First-principles data

ErAu4 in I4/m, (101) surface, 3.5 Å film / DFT-PBEsol / density of states within about 0.2 eV of the Fermi level 1.713 states/eV per atom / spin polarisation near the Fermi level -85.49 % / largest spin moment on one atom 2.534 μB